First-principles data

## bare Mo(110), reaction BuPO3H2 → PC4H11O2* + O* (BuPO3H2 = butylphosphonic acid), 1.12 nm² cell
r2SCAN+rVV10 results
dTS(P–O) of the bond cleaved in the reaction: 1.67 Å
lower bound on the saddle-point imaginary frequency: 343 1/cm